Cl substituting for Rh at the Σ3 (112)[1-10] symmetric tilt grain boundary in CsCl-type RhAl (substituting for Rh 0.8 Å from the boundary plane, one solute atom per 0.87 nm²) was studied in DFT (r2SCAN) (remark: not checked against measurements), where its segregation energy from substitutional solution in the RhAl bulk (negative when the solute is bound) equals -1.48 eV.